Formula & Space group & Case & Functional & Remark & Result \\
\hline
SrCu2O4(110) & I4_1/a, no. 88 & terminated by half a plane of Cu, with O beneath, from the bulk band edges & DFT (r2SCAN) & - & electron affinity χ 4.60 eV \\
BiNiTe & P3m1, no. 156 & - & r2SCAN+rVV10 & - & layer strain upon isolation from the bulk -0.5 %; bulk interlayer spacing 5.33 Å; min. interlayer contact length 3.58 Å \\
Sr2Zn2Sb2O(0001) & P6_3/mmc, no. 194 & SrO-terminated, with Zn beneath, from the bulk band edges & DFT (r2SCAN) & - & electron affinity χ 1.08 eV \\
WNiP(0001) & P-62m, no. 189 & Ni3P2-terminated, with W3P beneath & DFT (r2SCAN) & - & WF 4.87 eV \\
Li2SrGeS4 & I-42m, no. 121 & point defect Mg_Li, growth conditions giving the lowest defect formation energy & r2SCAN with HSE06 band edges & further charges may be stable & E_form (E_F at midgap) 0.38 eV \\
Zn5SeS4 & I-4m2, no. 119 & point defect V_S, Wyckoff position 4f (0, 0.5, 0.65) & hybrid DFT (HSE06) & - & transition level ε(+2/0) measured from the VBM 1.52 eV; transition level ε(+2/0) measured down from the CBM 1.53 eV; transition level ε(0/−1) measured from the VBM 2.77 eV; transition level ε(0/−1) measured down from the CBM 0.28 eV; transition level ε(−1/−2) measured from the VBM 2.84 eV; transition level ε(−1/−2) measured down from the CBM 0.21 eV \\
zinc orthostannate & Cmmm, no. 65 & electron self-trapping & DFT (r2SCAN) & no self-trapped carrier was found & trapping energy E_trap 0.00 eV \\
BaPd2P4(101) & I4/mmm, no. 139 & terminated by half a plane of Ba, with Pd beneath & DFT (r2SCAN) & - & WF 2.72 eV \\
Sb2TeSe2 & R3m, no. 160 & point defect N_Se, Wyck. 3a, frac. coords. 0 0 0.83 & hybrid DFT (HSE06) & - & transition level ε(0/−1) measured from the VBM 0.00 eV; transition level ε(0/−1) measured down from the CBM 0.64 eV \\
InGaAs2 & - & sodium interstitial migration, ordered zinc-blende, q=+1 & DFT (r2SCAN) & - & migration barrier in the (0 0 1) plane 0.81 eV \\
barium calcium carbonate & P2_1/m, no. 11 & point defect V_Ca & r2SCAN with HSE06 band edges & further charges may be stable & ZPL energy for electron capture by the -1 charge state 4.63 eV; relaxation energy for electron capture in charge state -1 1.15 eV; mean phonon energy E_ph for capture of an electron by the -1 charge state 78 meV; classical CC-diagram barrier to nonradiative electron trapping by a defect of charge -1 2.61 eV; vertical emission energy for radiative electron capture by the -1 state 3.47 eV; emission FWHM at 300 K for electron capture in charge state -1 0.74 eV \\
IrSiSe & P2_1/c, no. 14 & - & DFT (r2SCAN) & - & computed minimum direct band gap with spin-orbit coupling 1.30 eV \\
AgZnPO4 & P21/c & O vacancy, site 4e at 0.35 0.67 0.12, in the growth that favours it most & r2SCAN with HSE06 band edges & further charges may be stable & E_form (E_F at midgap) 2.91 eV \\
Rb2ZnH4 & Pnma, no. 62 & point defect Sr_Rb, Wyckoff 4c, x = 0.02, y = 0.25, z = 0.18, at equilibrium with the competing phases the host would decompose into & r2SCAN with HSE06 band edges & - & E_form (E_F at midgap) 0.77 eV \\
MnPdO4 & C2/m & - & hybrid DFT (HSE06) & - & computed E_g (1L) 3.31 eV \\
Sr3InRhO6 & R-3c, no. 167 & point defect Ce_Sr & r2SCAN with HSE06 band edges & further charges may be stable & ZPL energy for electron capture by the +2 charge state 2.00 eV; relaxation energy for electron capture in charge state +2 0.64 eV; mean phonon energy E_ph for capture of an electron by the +2 charge state 46 meV; Huang–Rhys factor (lower bound) for electron capture in the +2 charge state 13.8; classical CC-diagram barrier to nonradiative electron trapping by a defect of charge +2 0.72 eV; vertical emission energy for radiative electron capture by the +2 state 1.36 eV \\
monoclinic As2Se3 & P21/c & Br on Se's site, site 4e at 0.13 0.62 0.6 & hybrid DFT (HSE06) & - & transition level ε(+1/0) measured from the VBM 1.13 eV; transition level ε(+1/0) measured down from the CBM 0.94 eV; transition level ε(0/−1) measured from the VBM 1.68 eV; transition level ε(0/−1) measured down from the CBM 0.39 eV \\
Sr6ZrO8 & Fm-3m, no. 225 & hole trapped by its own lattice distortion & DFT (r2SCAN) & - & trapping energy E_trap 0.62 eV; level position above the VBM 1.67 eV; lattice distortion energy 1.05 eV \\
Li7TaO6 & R3 & Ni on Li's site, site 9b at 0.02 0.73 0.56 & DD-RSH-CAM & further charges may be stable & transition level ε(+3/+2) measured from the VBM 0.71 eV; transition level ε(+3/+2) measured down from the CBM 7.47 eV; transition level ε(+2/+1) measured from the VBM 1.05 eV; transition level ε(+2/+1) measured down from the CBM 7.13 eV; transition level ε(+1/0) measured from the VBM 5.98 eV; transition level ε(+1/0) measured down from the CBM 2.20 eV \\
6H-zinc sulfide & P6_3mc, no. 186 & point defect Cu_Zn, on the 2b lattice site, (x, y, z) = (1/3, 2/3, 0.83) & hybrid DFT (HSE06) & - & ZPL energy for electron capture by the 0 charge state 2.35 eV; relaxation energy for electron capture in charge state 0 0.28 eV; mean phonon energy E_ph for capture of an electron by the 0 charge state 35 meV; Huang–Rhys factor (lower bound) for electron capture in the 0 charge state 7.9; classical CC-diagram barrier to nonradiative electron trapping by a defect of charge 0 3.90 eV; vertical emission energy for radiative electron capture by the 0 state 2.07 eV \\
rhombohedral perovskite lanthanum aluminate & - & Ca_La–Hf_Al center & hybrid DFT (HSE06) & - & binding energy of the complex for neutral pair from neutral constituents (positive means attraction) 5.32 eV \\
argutite (germanium dioxide) & - & point defect N_O & DFT (r2SCAN) & the host may rearrange around N_O(+4) & transition level ε(+4/0) measured from the VBM -0.62 eV \\
BaYCuTe2Se & Cmcm, no. 63 & point defect N_Te & r2SCAN+rVV10 with HSE06 band edges & further charges may be stable & number of unpaired electrons in the 0 charge state 1; number of unpaired electrons in the -1 charge state 0.00 \\
Ba11In6O3 & I4/mcm & Ba and In on each other's sites, charge: 0 & DFT (r2SCAN) & - & antisite pair formation energy (nearby sites) 1.32 eV \\